{"formula": "Na3TbHfO5", "sg": "C2/c, #15", "xc": "r2SCAN", "cell volume per atom [Å3/atom]": 13.0}
{"formula": "BaCoO2", "sg": "C2, #5", "xc": "r2SCAN", "maximum atomic magnetic moment μ_max [μ_B]": 2.30, "spontaneous magnetization [T]": 0.00, "min(E_non-FM) − E_FM [meV per magnetic atom]": -79}